Computed values

compound & symmetry & method & result \\
\hline
La2RhPd3Ga4 & P-4m2 & DFT (r2SCAN) & interband part of Im ε(ω) at a photon energy of 0.5 eV 83; interband part of Im ε(ω) at a photon energy of 0.75 eV 56; interband part of Im ε(ω) at a photon energy of 1 eV 44; interband part of Im ε(ω) at a photon energy of 1.25 eV 27; interband part of Im ε(ω) at a photon energy of 1.5 eV 19; interband part of Im ε(ω) at a photon energy of 2 eV 17 \\
Mg3Ir3Ga2 & Immm & DFT (r2SCAN) & interband part of Im ε(ω) at a photon energy of 3 eV 12; interband part of Im ε(ω) at a photon energy of 5 eV 8.1 \\
NiRu2Ta3 & Cmmm & DFT (r2SCAN) & interband part of Im ε(ω) at a photon energy of 3 eV 21; interband part of Im ε(ω) at a photon energy of 5 eV 15 \\
Co4FeSc & F-43m & DFT (r2SCAN) & interband part of Im ε(ω) at a photon energy of 3 eV 15; interband part of Im ε(ω) at a photon energy of 5 eV 7.2 \\
CuScTe2 & P2/m & r2SCAN+rVV10 & interband part of Im ε(ω) at a photon energy of 3 eV 13; interband part of Im ε(ω) at a photon energy of 5 eV 6.2 \\
Ca2P3Pd4 & I-4m2 & DFT (r2SCAN) & interband part of Im ε(ω) at a photon energy of 3 eV 9.9; interband part of Im ε(ω) at a photon energy of 5 eV 5.0 \\
Au7Ge4Y3 & C2/m & DFT (r2SCAN) & interband part of Im ε(ω) at a photon energy of 0.5 eV 46; interband part of Im ε(ω) at a photon energy of 0.75 eV 41; interband part of Im ε(ω) at a photon energy of 1 eV 31; interband part of Im ε(ω) at a photon energy of 1.25 eV 27; interband part of Im ε(ω) at a photon energy of 1.5 eV 30; interband part of Im ε(ω) at a photon energy of 2 eV 23 \\
Al2AuPd & P4/mmm & DFT (r2SCAN) & interband part of Im ε(ω) at a photon energy of 0.5 eV 24; interband part of Im ε(ω) at a photon energy of 0.75 eV 18; interband part of Im ε(ω) at a photon energy of 1 eV 9.5; interband part of Im ε(ω) at a photon energy of 1.25 eV 8.7; interband part of Im ε(ω) at a photon energy of 1.5 eV 15; interband part of Im ε(ω) at a photon energy of 2 eV 21 \\
Au3Sb2Sn2 & C2/m & r2SCAN+rVV10 & interband part of Im ε(ω) at a photon energy of 0.5 eV 85; interband part of Im ε(ω) at a photon energy of 0.75 eV 56; interband part of Im ε(ω) at a photon energy of 1 eV 46; interband part of Im ε(ω) at a photon energy of 1.25 eV 41; interband part of Im ε(ω) at a photon energy of 1.5 eV 33; interband part of Im ε(ω) at a photon energy of 2 eV 27 \\
Hf2In3Zr3 & Immm & DFT (r2SCAN) & interband part of Im ε(ω) at a photon energy of 3 eV 13; interband part of Im ε(ω) at a photon energy of 5 eV 8.7 \\
Mo3NSn & Pm-3m & DFT (r2SCAN) & interband part of Im ε(ω) at a photon energy of 3 eV 20; interband part of Im ε(ω) at a photon energy of 5 eV 7.7 \\
Ga2GeMg & P4/mmm & DFT (r2SCAN) & interband part of Im ε(ω) at a photon energy of 0.5 eV 74; interband part of Im ε(ω) at a photon energy of 0.75 eV 58; interband part of Im ε(ω) at a photon energy of 1 eV 59; interband part of Im ε(ω) at a photon energy of 1.25 eV 53; interband part of Im ε(ω) at a photon energy of 1.5 eV 33; interband part of Im ε(ω) at a photon energy of 2 eV 20 \\
BaSnAs & P4/nmm & r2SCAN+rVV10 & interband part of Im ε(ω) at a photon energy of 0.5 eV 1.5; interband part of Im ε(ω) at a photon energy of 0.75 eV 2.1; interband part of Im ε(ω) at a photon energy of 1 eV 2.3; interband part of Im ε(ω) at a photon energy of 1.25 eV 7.5; interband part of Im ε(ω) at a photon energy of 1.5 eV 10; interband part of Im ε(ω) at a photon energy of 2 eV 9.3 \\
MoFeSi & F-43m & DFT (r2SCAN) & interband part of Im ε(ω) at a photon energy of 0.5 eV 0.03; interband part of Im ε(ω) at a photon energy of 0.75 eV 2.8; interband part of Im ε(ω) at a photon energy of 1 eV 8.4; interband part of Im ε(ω) at a photon energy of 1.25 eV 12; interband part of Im ε(ω) at a photon energy of 1.5 eV 20; interband part of Im ε(ω) at a photon energy of 2 eV 45 \\
Ge3LaY & Cmcm & DFT (r2SCAN) & interband part of Im ε(ω) at a photon energy of 0.5 eV 57; interband part of Im ε(ω) at a photon energy of 0.75 eV 39; interband part of Im ε(ω) at a photon energy of 1 eV 35; interband part of Im ε(ω) at a photon energy of 1.25 eV 35; interband part of Im ε(ω) at a photon energy of 1.5 eV 25; interband part of Im ε(ω) at a photon energy of 2 eV 16 \\
Cu5Ga2Zn & I4/mmm & DFT (r2SCAN) & interband part of Im ε(ω) at a photon energy of 3 eV 11; interband part of Im ε(ω) at a photon energy of 5 eV 7.2 \\
NbRuSi & Ima2 & DFT (r2SCAN) & interband part of Im ε(ω) at a photon energy of 3 eV 23; interband part of Im ε(ω) at a photon energy of 5 eV 9.9 \\
Hf2NiPtCu2Al2 & P-4m2 & DFT (r2SCAN) & interband part of Im ε(ω) at a photon energy of 0.5 eV 8.5; interband part of Im ε(ω) at a photon energy of 0.75 eV 18; interband part of Im ε(ω) at a photon energy of 1 eV 45; interband part of Im ε(ω) at a photon energy of 1.25 eV 37; interband part of Im ε(ω) at a photon energy of 1.5 eV 27; interband part of Im ε(ω) at a photon energy of 2 eV 13 \\
AcHI & R-3m & r2SCAN+rVV10 & interband part of Im ε(ω) at a photon energy of 3 eV 1.4; interband part of Im ε(ω) at a photon energy of 5 eV 5.6 \\
PdRhSbSc & F-43m & DFT (r2SCAN) & interband part of Im ε(ω) at a photon energy of 3 eV 11; interband part of Im ε(ω) at a photon energy of 5 eV 9.3 \\
ErSi (erbium monosilicide) & Cmcm & DFT (r2SCAN) & interband part of Im ε(ω) at a photon energy of 3 eV 15; interband part of Im ε(ω) at a photon energy of 5 eV 9.7 \\
Al3Pt2Y & C2/m & DFT (r2SCAN) & interband part of Im ε(ω) at a photon energy of 0.5 eV 112; interband part of Im ε(ω) at a photon energy of 0.75 eV 59; interband part of Im ε(ω) at a photon energy of 1 eV 39; interband part of Im ε(ω) at a photon energy of 1.25 eV 26; interband part of Im ε(ω) at a photon energy of 1.5 eV 18; interband part of Im ε(ω) at a photon energy of 2 eV 11 \\
InPd2Th2 & P4/mbm & DFT (r2SCAN) & interband part of Im ε(ω) at a photon energy of 3 eV 12; interband part of Im ε(ω) at a photon energy of 5 eV 9.8 \\
LaPd6Te2 & I4mm & DFT (r2SCAN) & interband part of Im ε(ω) at a photon energy of 3 eV 12; interband part of Im ε(ω) at a photon energy of 5 eV 7.6 \\
CaCu4Zn4 & I4/m & DFT (r2SCAN) & interband part of Im ε(ω) at a photon energy of 0.5 eV 78; interband part of Im ε(ω) at a photon energy of 0.75 eV 53; interband part of Im ε(ω) at a photon energy of 1 eV 38; interband part of Im ε(ω) at a photon energy of 1.25 eV 25; interband part of Im ε(ω) at a photon energy of 1.5 eV 17; interband part of Im ε(ω) at a photon energy of 2 eV 8.6 \\
Er3Ag3Ga8 & Immm & DFT (r2SCAN) & interband part of Im ε(ω) at a photon energy of 0.5 eV 51; interband part of Im ε(ω) at a photon energy of 0.75 eV 39; interband part of Im ε(ω) at a photon energy of 1 eV 38; interband part of Im ε(ω) at a photon energy of 1.25 eV 36; interband part of Im ε(ω) at a photon energy of 1.5 eV 35; interband part of Im ε(ω) at a photon energy of 2 eV 33 \\
NH4Te2·NH3 & P1 & r2SCAN+rVV10 & interband part of Im ε(ω) at a photon energy of 0.5 eV 0.38; interband part of Im ε(ω) at a photon energy of 0.75 eV 0.42; interband part of Im ε(ω) at a photon energy of 1 eV 0.31; interband part of Im ε(ω) at a photon energy of 1.25 eV 0.18; interband part of Im ε(ω) at a photon energy of 1.5 eV 0.65; interband part of Im ε(ω) at a photon energy of 2 eV 1.5 \\
Ag3Ca & R-3m & DFT (r2SCAN) & interband part of Im ε(ω) at a photon energy of 3 eV 1.9; interband part of Im ε(ω) at a photon energy of 5 eV 4.1 \\
InPt2Zn & P4/mmm & DFT (r2SCAN) & interband part of Im ε(ω) at a photon energy of 0.5 eV 56; interband part of Im ε(ω) at a photon energy of 0.75 eV 24; interband part of Im ε(ω) at a photon energy of 1 eV 23; interband part of Im ε(ω) at a photon energy of 1.25 eV 17; interband part of Im ε(ω) at a photon energy of 1.5 eV 13; interband part of Im ε(ω) at a photon energy of 2 eV 8.8 \\
La5Pt2Ru & C2/m & DFT (r2SCAN) & interband part of Im ε(ω) at a photon energy of 0.5 eV 70; interband part of Im ε(ω) at a photon energy of 0.75 eV 43; interband part of Im ε(ω) at a photon energy of 1 eV 34; interband part of Im ε(ω) at a photon energy of 1.25 eV 29; interband part of Im ε(ω) at a photon energy of 1.5 eV 23; interband part of Im ε(ω) at a photon energy of 2 eV 15 \\
N3SnY4 & P6_3/mmc & DFT (r2SCAN) & interband part of Im ε(ω) at a photon energy of 0.5 eV 28; interband part of Im ε(ω) at a photon energy of 0.75 eV 25; interband part of Im ε(ω) at a photon energy of 1 eV 24; interband part of Im ε(ω) at a photon energy of 1.25 eV 24; interband part of Im ε(ω) at a photon energy of 1.5 eV 15; interband part of Im ε(ω) at a photon energy of 2 eV 6.5 \\
YSnSi & Cmcm & DFT (r2SCAN) & interband part of Im ε(ω) at a photon energy of 0.5 eV 44; interband part of Im ε(ω) at a photon energy of 0.75 eV 30; interband part of Im ε(ω) at a photon energy of 1 eV 22; interband part of Im ε(ω) at a photon energy of 1.25 eV 21; interband part of Im ε(ω) at a photon energy of 1.5 eV 19; interband part of Im ε(ω) at a photon energy of 2 eV 17 \\